Computed values

We ran HSE06 on ordered CdTe0.25Se0.75 (space group Pmm2) and found that its calculated direct band gap is 1.28 eV, its calculated band gap with SOC is 1.14 eV and its calculated smallest direct gap including spin–orbit coupling (SOC) is 1.14 eV.
When Ga3LaCaS7 (space group P2_1) is calculated with r²SCAN shifted to the HSE06 gap, the direct absorption onset at α = 1 μm⁻¹ is 3.77 eV, the calculated absorption onset relative to the band gap is 0.44 eV, the direct absorption onset at α = 10 μm⁻¹ is 4.14 eV, the 589 nm absorption coefficient due to k-conserving transitions is 0.00 per μm and the ideal solar cell efficiency for a 0.5 μm thick absorber with direct absorption only is 0.8 %.